First-principles data

GaK3O3 (C2/m, monoclinic)
functional: r2SCAN
r2SCAN gap without the coupling: 3.33 eV

Bi4GeS7 (P-3m1, trigonal)
functional: r2SCAN
r2SCAN gap without the coupling: 0.99 eV